Relaxed structures from a DFT study of Be on Si's site at the 30° Shockley partial in Si (Fd-3m)

They can include metastable forms and reference structures, such as a clean host or a free molecule. Learned potentials proposed many of the starting structures, and made any amorphous part.

The defect in the dipole's cell (BeSi575, charge +2), relaxed in r2SCAN:
576
Lattice="20.5541 -18.8822 0.9265 19.5229 18.8822 -0.7957 0 0 15.3992" pbc="T T T"
Si 11.99 9.03 -0.314
Si 27.567 9.82 -0.272
Si 16.496 5.888 -0.152
Si 25.381 6.667 -0.183
Si 25.361 9.018 -0.191
Si 14.23 9.806 -0.202
Si 14.257 12.175 -0.181
Si 16.548 3.53 -0.084
Si 23.223 3.529 -0.074
Si 23.169 5.883 -0.13
Si 18.722 6.666 -0.126
Si 18.704 9.025 -0.142
Si 20.927 9.806 -0.141
Si 20.938 12.164 -0.112
Si 16.497 12.95 -0.121
Si 23.157 12.949 -0.141
Si 23.193 15.307 -0.072
Si 21.015 2.742 -0.047
Si 16.559 15.311 -0.045
Si 18.798 16.106 -0.025
Si 12.377 -0.41 0.141
Si 18.917 -0.397 0.083
Si 14.55 0.389 0.07
Si 21.123 0.387 0.064
Si 12.422 -2.779 0.266
Si 25.76 -2.746 0.267
Si 28.093 -6.654 0.415
Si 10.288 -6.036 0.432
Si 10.283 -3.727 0.433
Si 8.047 -6.728 0.549
Si 30.33 -5.85 0.527
Si 30.343 -3.464 0.473
Si 5.876 -2.771 0.664
Si 32.606 -2.732 0.837
Si 5.951 -0.39 0.84
Si 3.785 0.414 0.933
Si 39.54 -0.407 1.057
Si 37.342 0.393 1.108
Si 4.061 2.768 1.16
Si 6.329 3.534 1.24
Si 32.806 -0.387 1.274
Si 6.374 5.899 1.32
Si 33.104 3.596 1.423
Si 33.13 5.936 1.475
Si 8.623 6.65 1.521
Si 30.897 2.853 1.631
Si 28.699 6.701 1.595
Si 28.687 9.043 1.623
Si 10.876 9.834 1.588
Si 9.183 -0.623 1.714
Si 10.946 2.696 1.681
Si 13.132 5.881 1.683
Si 26.506 5.874 1.72
Si 15.354 9.029 1.736
Si 24.252 9.798 1.742
Si 13.171 3.516 1.764
Si 26.55 3.51 1.757
Si 19.839 5.882 1.808
Si 15.364 6.665 1.759
Si 22.057 6.663 1.796
Si 22.035 9.018 1.781
Si 17.586 9.807 1.78
Si 24.253 12.149 1.768
Si 17.605 12.169 1.808
Si 19.833 12.953 1.82
Si 28.8 -0.394 1.901
Si 17.676 2.744 1.864
Si 24.342 2.742 1.852
Si 19.894 3.525 1.868
Si 19.887 15.312 1.895
Si 22.111 16.109 1.874
Si 15.595 -0.399 2.043
Si 22.258 -0.403 1.99
Si 11.244 0.369 2.039
Si 17.802 0.39 2.006
Si 24.455 0.389 1.966
Si 17.954 -16.121 2.09
Si 20.18 -15.321 2.07
Si 20.18 -3.536 2.118
Si 15.726 -2.756 2.131
Si 22.398 -2.755 2.126
Si 20.237 -12.963 2.151
Si 15.817 -12.164 2.201
Si 22.466 -12.178 2.168
Si 15.822 -9.813 2.23
Si 22.486 -9.817 2.2
Si 18.037 -9.029 2.194
Si 24.718 -9.039 2.249
Si 18.017 -6.674 2.183
Si 24.71 -6.676 2.23
Si 13.571 -5.91 2.242
Si 20.235 -5.892 2.175
Si 13.527 -3.554 2.193
Si 26.906 -3.528 2.232
Si 30.865 0.594 2.244
Si 11.386 -9.074 2.343
Si 26.941 -5.89 2.313
Si 9.169 -2.883 2.324
Si 29.13 -2.707 2.321
Si 29.199 -9.849 2.408
Si 11.374 -6.733 2.367
Si 31.453 -6.668 2.478
Si 6.942 -5.956 2.492
Si 6.96 -3.617 2.54
Si 33.701 -5.912 2.664
Si 33.751 -3.548 2.742
Si 7.253 0.369 2.692
Si 36.014 -2.779 2.814
Si 2.713 -0.404 2.849
Si 0.519 0.401 2.901
Si 36.282 -0.423 3.03
Si 34.113 0.376 3.119
Si 7.473 2.709 3.149
Si 34.193 2.756 3.3
Si 32.025 6.71 3.417
Si 9.744 3.435 3.537
Si 29.788 3.705 3.522
Si 9.749 5.827 3.48
Si 29.786 6.014 3.534
Si 11.99 9.028 3.54
Si 11.985 6.647 3.583
Si 27.582 9.806 3.574
Si 14.314 2.737 3.731
Si 27.649 2.755 3.695
Si 16.491 5.884 3.7
Si 23.18 5.882 3.718
Si 18.718 6.664 3.726
Si 25.395 6.662 3.656
Si 18.703 9.024 3.707
Si 25.369 9.017 3.652
Si 14.229 9.809 3.651
Si 20.927 9.807 3.709
Si 14.252 12.178 3.676
Si 20.943 12.167 3.735
Si 16.493 12.951 3.736
Si 23.165 12.953 3.706
Si 27.694 0.388 3.823
Si 21.023 2.742 3.802
Si 16.542 3.524 3.769
Si 23.231 3.528 3.775
Si 16.551 15.312 3.817
Si 23.215 15.312 3.773
Si 18.787 16.105 3.832
Si 18.949 -0.396 3.926
Si 25.521 -0.404 3.924
Si 21.151 0.387 3.91
Si 21.27 -16.114 3.992
Si 16.875 -15.319 4.036
Si 23.512 -15.319 4.016
Si 19.059 -2.751 4.033
Si 12.226 -0.427 4.048
Si 14.441 0.386 3.953
Si 16.916 -12.961 4.11
Si 23.574 -12.96 4.097
Si 19.134 -12.174 4.084
Si 19.146 -9.815 4.117
Si 21.37 -9.033 4.122
Si 21.352 -6.675 4.109
Si 16.904 -5.894 4.108
Si 23.578 -5.898 4.14
Si 16.85 -3.539 4.056
Si 23.526 -3.541 4.074
Si 12.416 -2.775 4.124
Si 25.747 -2.75 4.119
Si 25.816 -12.185 4.163
Si 12.508 -9.839 4.241
Si 25.843 -9.817 4.187
Si 14.713 -9.033 4.163
Si 14.694 -6.682 4.157
Si 28.083 -9.039 4.307
Si 28.093 -6.66 4.262
Si 10.246 -5.918 4.288
Si 10.224 -3.556 4.297
Si 30.344 -3.457 4.302
Si 8.045 -6.728 4.399
Si 30.331 -5.844 4.362
Si 5.918 -2.79 4.506
Si 6.129 -0.427 4.63
Si 32.629 -2.741 4.658
Si 3.919 0.395 4.738
Si 30.924 0.599 4.704
Si 39.493 -0.408 4.946
Si 32.98 -0.41 5.016
Si 37.298 0.395 5.011
Si 4.079 2.759 5
Si 6.342 3.523 5.074
Si 33.128 3.606 5.242
Si 6.382 5.892 5.162
Si 33.139 5.944 5.32
Si 30.928 2.853 5.356
Si 8.628 6.649 5.367
Si 10.872 9.844 5.437
Si 10.918 2.683 5.546
Si 13.122 5.871 5.538
Si 28.696 6.721 5.494
Si 28.688 9.057 5.496
Si 13.155 3.502 5.619
Si 26.543 3.543 5.621
Si 26.499 5.896 5.583
Si 15.357 6.658 5.61
Si 22.061 6.663 5.642
Si 15.352 9.022 5.585
Si 22.036 9.018 5.629
Si 17.585 9.802 5.629
Si 24.252 9.796 5.586
Si 24.249 12.146 5.619
Si 28.979 -0.366 5.684
Si 17.683 2.746 5.712
Si 24.344 2.744 5.707
Si 19.899 3.526 5.716
Si 19.843 5.883 5.656
Si 17.609 12.164 5.655
Si 19.838 12.951 5.668
Si 19.896 15.311 5.739
Si 22.122 16.109 5.715
Si 17.833 0.392 5.835
Si 24.442 0.39 5.844
Si 20.177 -15.318 5.929
Si 15.634 -0.399 5.854
Si 22.246 -0.402 5.862
Si 17.951 -16.118 5.95
Si 20.236 -12.959 6.004
Si 15.824 -12.158 6.047
Si 22.465 -12.172 6.021
Si 18.04 -9.026 6.046
Si 18.017 -6.671 6.037
Si 20.234 -5.891 6.028
Si 13.534 -3.555 6.042
Si 20.179 -3.535 5.972
Si 15.734 -2.755 5.974
Si 22.396 -2.755 5.982
Si 11.088 0.35 5.988
Si 15.824 -9.807 6.081
Si 22.489 -9.811 6.051
Si 24.722 -9.031 6.101
Si 24.718 -6.667 6.079
Si 13.578 -5.909 6.086
Si 26.92 -3.51 6.078
Si 11.389 -9.07 6.17
Si 11.38 -6.732 6.17
Si 26.952 -5.878 6.158
Si 29.156 -2.691 6.151
Si 29.199 -9.851 6.257
Si 31.443 -6.655 6.329
Si 6.937 -5.96 6.346
Si 9.144 -2.873 6.301
Si 6.943 -3.622 6.419
Si 33.69 -5.904 6.519
Si 33.732 -3.536 6.602
Si 2.775 -0.403 6.65
Si 7.088 0.398 6.645
Si 35.992 -2.769 6.671
Si 0.579 0.401 6.717
Si 36.159 -0.405 6.921
Si 9.139 -0.62 6.956
Si 33.953 0.417 7.021
Si 7.444 2.728 7.02
Si 34.156 2.779 7.157
Si 9.741 5.834 7.335
Si 32.031 6.714 7.265
Si 9.728 3.445 7.394
Si 29.85 3.549 7.356
Si 29.83 5.906 7.374
Si 11.979 6.653 7.434
Si 11.987 9.035 7.388
Si 27.569 9.822 7.427
Si 27.66 2.764 7.538
Si 16.497 5.889 7.549
Si 25.381 6.678 7.508
Si 25.361 9.025 7.504
Si 14.229 9.807 7.497
Si 14.256 12.174 7.518
Si 27.843 0.419 7.624
Si 14.328 2.738 7.577
Si 16.548 3.531 7.617
Si 23.228 3.53 7.625
Si 23.173 5.884 7.57
Si 18.723 6.666 7.574
Si 18.704 9.025 7.558
Si 20.928 9.806 7.559
Si 20.938 12.165 7.588
Si 23.158 12.948 7.558
Si 16.497 12.95 7.579
Si 23.194 15.306 7.628
Si 25.637 -0.392 7.74
Si 21.02 2.741 7.654
Si 16.56 15.311 7.654
Si 18.799 16.106 7.674
Si 21.286 -16.113 7.837
Si 12.376 -0.41 7.842
Si 18.929 -0.395 7.793
Si 14.549 0.39 7.772
Si 21.142 0.388 7.778
Si 16.857 -15.32 7.89
Si 23.525 -15.32 7.857
Si 23.58 -12.96 7.942
Si 19.131 -12.173 7.936
Si 16.846 -3.534 7.909
Si 23.54 -3.531 7.923
Si 19.058 -2.75 7.888
Si 16.91 -12.96 7.962
Si 25.822 -12.188 8.008
Si 19.149 -9.813 7.967
Si 25.846 -9.818 8.036
Si 14.71 -9.033 8.015
Si 21.373 -9.03 7.973
Si 14.686 -6.682 8.01
Si 21.361 -6.67 7.958
Si 16.898 -5.89 7.961
Si 23.587 -5.889 7.989
Si 12.423 -2.778 7.966
Si 25.766 -2.742 7.969
Si 12.496 -9.821 8.092
Si 28.09 -6.654 8.114
Si 10.289 -6.035 8.132
Si 10.283 -3.726 8.133
Si 28.084 -9.035 8.155
Si 8.049 -6.728 8.249
Si 30.323 -5.827 8.216
Si 30.325 -3.434 8.166
Si 5.877 -2.772 8.363
Si 32.602 -2.724 8.524
Si 5.95 -0.39 8.541
Si 3.784 0.414 8.635
Si 39.547 -0.407 8.762
Si 37.351 0.395 8.816
Si 32.838 -0.385 8.949
Si 4.061 2.768 8.861
Si 6.329 3.536 8.941
Si 6.375 5.901 9.021
Si 33.116 3.608 9.12
Si 33.137 5.946 9.174
Si 8.624 6.655 9.222
Si 30.905 2.881 9.325
Si 28.704 6.713 9.3
Si 28.69 9.052 9.326
Si 10.871 9.852 9.288
Si 9.182 -0.623 9.413
Si 10.946 2.696 9.38
Si 13.132 5.882 9.382
Si 26.501 5.91 9.42
Si 15.354 9.03 9.435
Si 24.253 9.798 9.442
Si 13.17 3.518 9.463
Si 26.542 3.565 9.455
Si 19.841 5.882 9.508
Si 15.364 6.667 9.458
Si 22.058 6.664 9.495
Si 22.036 9.018 9.481
Si 17.586 9.808 9.479
Si 24.253 12.148 9.467
Si 17.605 12.169 9.507
Si 19.833 12.953 9.52
Si 28.827 -0.352 9.639
Si 17.679 2.745 9.564
Si 24.353 2.749 9.551
Si 19.897 3.526 9.568
Si 19.887 15.312 9.596
Si 22.111 16.108 9.574
Si 15.597 -0.399 9.744
Si 22.309 -0.393 9.7
Si 11.242 0.37 9.738
Si 17.805 0.391 9.708
Si 24.532 0.4 9.676
Si 17.959 -16.118 9.792
Si 20.183 -15.319 9.773
Si 20.193 -3.527 9.821
Si 15.728 -2.754 9.831
Si 22.416 -2.746 9.833
Si 20.239 -12.96 9.853
Si 15.824 -12.157 9.901
Si 22.469 -12.174 9.869
Si 15.827 -9.807 9.93
Si 22.49 -9.813 9.901
Si 18.043 -9.023 9.894
Si 24.722 -9.032 9.95
Si 18.024 -6.668 9.884
Si 24.717 -6.668 9.93
Si 13.572 -5.906 9.943
Si 20.243 -5.884 9.876
Si 13.528 -3.552 9.893
Si 26.916 -3.512 9.937
Si 30.905 0.616 9.884
Si 11.39 -9.067 10.044
Si 26.947 -5.876 10.012
Si 9.169 -2.883 10.024
Si 29.134 -2.677 10.03
Si 29.199 -9.843 10.109
Si 11.376 -6.729 10.068
Si 31.444 -6.642 10.178
Si 6.942 -5.957 10.192
Si 6.96 -3.617 10.24
Si 33.699 -5.909 10.36
Si 33.748 -3.546 10.433
Si 7.253 0.369 10.392
Si 36.012 -2.778 10.51
Si 2.714 -0.404 10.551
Si 0.521 0.401 10.607
Si 36.281 -0.425 10.734
Si 34.105 0.37 10.822
Si 7.474 2.709 10.849
Si 34.189 2.748 10.998
Si 32.03 6.714 11.118
Si 9.744 3.436 11.237
Si 29.797 3.714 11.228
Si 9.749 5.829 11.179
Si 29.794 6.023 11.239
Si 11.989 9.034 11.236
Si 11.984 6.652 11.28
Si 14.228 9.812 11.349
Si 27.582 9.807 11.277
Si 14.315 2.738 11.429
Si 27.639 2.809 11.378
Si 16.491 5.885 11.399
Si 23.18 5.885 11.417
Si 18.718 6.665 11.424
Si 25.393 6.671 11.363
Si 18.703 9.024 11.406
Si 25.368 9.022 11.357
Si 20.928 9.807 11.408
Si 14.25 12.182 11.374
Si 20.943 12.166 11.435
Si 16.491 12.952 11.435
Si 23.166 12.951 11.407
Si 21.027 2.744 11.501
Si 16.541 3.525 11.468
Si 23.235 3.53 11.473
Si 16.547 15.312 11.515
Si 23.215 15.311 11.473
Si 18.784 16.106 11.531
Si 18.96 -0.394 11.622
Si 21.167 0.391 11.604
Si 27.828 0.486 11.603
Si 21.272 -16.113 11.694
Si 16.873 -15.32 11.737
Si 23.514 -15.317 11.717
Si 19.063 -2.749 11.732
Si 12.224 -0.427 11.747
Si 25.625 -0.365 11.66
Si 14.438 0.386 11.651
Si 16.915 -12.962 11.811
Si 23.576 -12.956 11.797
Si 19.135 -12.17 11.785
Si 19.15 -9.811 11.817
Si 21.375 -9.024 11.822
Si 21.364 -6.664 11.81
Si 16.906 -5.892 11.808
Si 23.593 -5.879 11.841
Si 16.853 -3.537 11.756
Si 23.557 -3.518 11.78
Si 12.415 -2.774 11.823
Si 25.789 -2.717 11.837
Si 25.818 -12.179 11.864
Si 12.511 -9.836 11.943
Si 25.846 -9.81 11.888
Si 14.715 -9.031 11.864
Si 14.696 -6.68 11.857
Si 28.084 -9.027 12.009
Si 28.097 -6.642 11.965
Si 10.245 -5.917 11.989
Si 10.224 -3.555 11.997
Si 30.334 -3.411 12.04
Si 8.045 -6.727 12.101
Si 30.328 -5.814 12.071
Si 5.918 -2.79 12.206
Si 6.13 -0.427 12.329
Si 30.833 0.51 12.308
Si 32.635 -2.749 12.353
Si 3.921 0.395 12.438
Si 39.486 -0.408 12.649
Si 32.934 -0.413 12.702
Si 37.288 0.394 12.717
Si 4.08 2.759 12.7
Si 6.343 3.524 12.774
Si 33.095 3.562 12.937
Si 6.383 5.893 12.861
Si 30.884 2.773 13.05
Si 33.118 5.914 13.02
Si 8.629 6.65 13.066
Si 10.873 9.845 13.135
Si 10.918 2.683 13.245
Si 13.123 5.871 13.234
Si 28.696 6.714 13.199
Si 28.687 9.053 13.199
Si 13.155 3.502 13.317
Si 26.543 3.542 13.33
Si 26.498 5.896 13.289
Si 15.357 6.659 13.308
Si 22.06 6.664 13.341
Si 15.352 9.024 13.283
Si 22.035 9.018 13.329
Si 17.586 9.803 13.328
Si 24.252 9.796 13.291
Si 24.249 12.146 13.321
Be 28.977 -0.35 13.408
Si 17.682 2.746 13.409
Si 24.342 2.748 13.408
Si 19.898 3.527 13.414
Si 19.842 5.883 13.354
Si 17.608 12.164 13.354
Si 19.837 12.951 13.367
Si 19.894 15.31 13.438
Si 22.121 16.109 13.414
Si 15.632 -0.399 13.548
Si 17.83 0.392 13.527
Si 24.455 0.394 13.542
Si 20.176 -15.315 13.629
Si 22.254 -0.399 13.556
Si 17.948 -16.119 13.651
Si 20.237 -12.956 13.704
Si 15.81 -12.176 13.747
Si 22.468 -12.164 13.721
Si 18.034 -9.033 13.745
Si 18.015 -6.675 13.736
Si 20.234 -5.891 13.727
Si 13.534 -3.556 13.741
Si 20.181 -3.535 13.67
Si 15.732 -2.755 13.672
Si 22.4 -2.752 13.679
Si 11.088 0.35 13.687
Si 15.816 -9.82 13.78
Si 22.495 -9.801 13.751
Si 24.732 -9.014 13.801
Si 24.735 -6.642 13.781
Si 13.577 -5.911 13.785
Si 26.984 -3.447 13.794
Si 11.388 -9.073 13.871
Si 11.379 -6.734 13.87
Si 26.977 -5.838 13.864
Si 29.235 -2.578 13.928
Si 29.2 -9.847 13.956
Si 31.443 -6.652 14.026
Si 6.936 -5.96 14.047
Si 9.143 -2.873 14.001
Si 6.942 -3.621 14.119
Si 33.69 -5.903 14.221
Si 33.731 -3.535 14.304
Si 2.775 -0.403 14.348
Si 7.089 0.398 14.344
Si 35.99 -2.771 14.371
Si 0.578 0.4 14.415
Si 36.129 -0.405 14.619
Si 9.139 -0.62 14.657
Si 33.906 0.406 14.721
Si 7.445 2.728 14.719
Si 34.14 2.766 14.856
Si 9.742 5.833 15.033
Si 32.019 6.695 14.965
Si 9.729 3.445 15.093
Si 29.831 3.5 15.054
Si 29.822 5.873 15.074
Si 11.981 6.65 15.131
Si 27.822 0.308 15.237
Si 27.649 2.687 15.224
Si 14.327 2.738 15.275
Si 21.285 -16.114 15.536
Si 25.604 -0.392 15.467
Si 16.845 -15.326 15.588
Si 23.524 -15.32 15.556
Si 23.58 -12.959 15.64
Si 19.126 -12.177 15.635
Si 16.842 -3.538 15.607
Si 23.535 -3.536 15.621
Si 19.052 -2.752 15.583
Si 16.903 -12.967 15.662
Si 25.822 -12.188 15.706
Si 19.145 -9.818 15.666
Si 25.846 -9.818 15.734
Si 14.704 -9.043 15.714
Si 21.37 -9.032 15.672
Si 14.682 -6.688 15.709
Si 21.357 -6.674 15.657
Si 16.894 -5.895 15.659
Si 23.584 -5.893 15.688
Si 12.49 -9.835 15.79
Si 28.083 -9.037 15.855
